Computed values

HfZrTi2Si8 (space group Cm)
functional: MACE-MPA-0 (machine-learned potential)
polycrystalline transverse sound velocity: 4.396 km s⁻¹
Debye temperature (elastic): 582.2 K